First-principles data

AcAlH6 in No. 166 / r²SCAN / electron effective mass: 0.32 m_e
RbMgMnCl6 in C2 / r2SCAN+U+rVV10 / electron effective mass: 9.70 m_e
dicalcium silicate in No. 11 / r²SCAN / electron effective mass: 0.48 m_e
AgBr2Cl6 in C2/c / r2SCAN+rVV10 / electron effective mass: 21.00 m_e
barium tritelluride in No. 113 / r2SCAN+rVV10 / electron effective mass: 0.56 m_e
Ra2H2Te in No. 139 / r2SCAN+rVV10 / electron effective mass: 0.42 m_e
Sr3Br5Cl in P2/m / r2SCAN+rVV10 / electron effective mass: 0.39 m_e
magnesium indium selenide in No. 121 / r2SCAN+rVV10 / electron effective mass: 0.17 m_e
Na3Cd2UO6 in No. 12 / r2SCAN+U / electron effective mass: 0.63 m_e
aluminum monoselenide in No. 160 / r2SCAN+rVV10 / electron effective mass: 0.48 m_e
C10H2Ag4O8 in No. 14 / r2SCAN+rVV10 / electron effective mass: 5.10 m_e
LaIrH6 in R-3m / r²SCAN / electron effective mass: 0.73 m_e
K6Te2Se in Immm / r2SCAN+rVV10 / electron effective mass: 0.33 m_e
NaLiTi2O4 in No. 1 / r2SCAN+U / electron effective mass: 1.50 m_e
dibarium ferrite in No. 15 / r2SCAN+U / electron effective mass: 29.00 m_e
K2BaAm2O7 in No. 139 / r²SCAN / electron effective mass: 4.20 m_e
K2PtAs2Se6 in No. 147 / r2SCAN+rVV10 / electron effective mass: 1.10 m_e
TlAgZrSeS2 in No. 11 / r²SCAN / electron effective mass: 2.00 m_e
double perovskite Sr2InTaO6 / r²SCAN / electron effective mass: 0.80 m_e
MoO2IBr in No. 9 / r2SCAN+rVV10 / electron effective mass: 0.72 m_e
Ca2ZnPN in No. 11 / r²SCAN / electron effective mass: 0.95 m_e
Rb2InMoF6 in Fm-3m / r2SCAN+U / electron effective mass: 0.87 m_e
W2MoSe2S4 in No. 187 / r2SCAN+rVV10 / electron effective mass: 0.46 m_e
Ca3PBr3 in No. 11 / r2SCAN+rVV10 / electron effective mass: 0.55 m_e